DFT results

Formula  Symmetry  Case  Theory  Remark  Result
tetragonal iron sulfide (Fe3S)  I-4  (100) face, 8.9 Å thick layer  HISS  doubtful  work function φ 4.1 eV
hexagonal nickel dioxide (NiO2)  P63mc  sheet, 2L  optPBE-vdW  -  directional harmonic mean hole mass ⟨1/mh*⟩⁻¹ 3.147 m_0
trigonal Zr6PdBi2 intermetallic  P31m  neutral vacant Zr site (Va_Zr) (13-fold site), supercell size: 27 atoms, reference: pure elements  DFT-r2SCAN  -  defect formation energy 2.4 eV
Zr2Co12P7  P-6  Te substituting for P (site 1 of 3), 1 in 14  BEEF-vdW  -  near-Fermi-level density of states (DOS, window half-width ≈ 0.4 eV) 0.722 states/eV per atom; net spin magnetic moment per cell 6.594 Bohr magnetons; largest atomic spin magnetic moment 0.465 Bohr magnetons
CuNiO2  -  (100) film, about 7 Å thick (on the ordered crystal's own axes)  DFT-PBEsol  -  lattice constant a 2.813 Å; lattice constant b 5.471 Å; mean nearest-neighbour distance 1.976 Å; out-of-plane distance between the outermost atoms 5.465 Å
rhombohedral mercury zinc telluride (HgZn5Te6)  R3  neutral vacant Zn site (Va_Zn) (site 1 of 3), supercell size: 24 atoms, reference: pure elements  DFT-HSE06  doubtful: it includes the strain energy of another functional's geometry  defect formation energy 3.1 eV
trigonal In5AlP2As4  P3m1  Sb replacing P (Sb_P) (next to 3 Al and 1 In), on 1 of 8 sublattice sites  DFT-HSE06  -  calculated maximum gap around the Fermi energy 0.830 eV; calculated energy gap between occupied and unoccupied states 0.830 eV
tetragonal barium copper selenide (BaCuSe2)  P4/nmm  (100) face, 9.1 Å thick layer  DFT-r2SCAN  -  mean nearest-neighbour distance 2.616 Å; slab thickness between the outermost nuclei 7.097 Å; shortest nearest-neighbor distance 2.345 Å
monoclinic AuAg3 intermetallic  C2/m  (010) face, 4.3 Å thick layer  PET-OMat-S (machine-learned potential)  -  surface energy 0.9 J/m²
trigonal W2MoS5Te  P3m1  -  optB86b-vdW  -  calculated maximum gap around the Fermi energy 0.358 eV; calculated energy gap between occupied and unoccupied states 0.358 eV
CaMgGe  P4/nmm  Sb substituting for Ge, 1 in 8  HSEsol  -  calculated maximum gap around the Fermi energy 0.594 eV; calculated energy gap between occupied and unoccupied states 0.000 eV
monoclinic ordered Y3Ag2Al0.5Ga0.5  C2/m  -  DFT-HSE06  -  E_f -0.4 eV per atom